DFT results

Task: estimate the LDA result for trigonal In3PAs2 (P3m1).
Answer: formation energy -0.22 eV/atom

Task: estimate the r²SCAN result for trigonal Be3Zn5S5Se3 (P3m1).
Answer: formation energy -0.95 eV/atom

Q: What does HSE give for Ni2MoWGe4Si4 (C222)?
A: The formation energy is 0.16 eV/atom.

Q: What does r2SCAN+D3(BJ) give for tetragonal Ba4SbTe2Cl (I4/mmm)?
A: The formation energy is -2.03 eV/atom.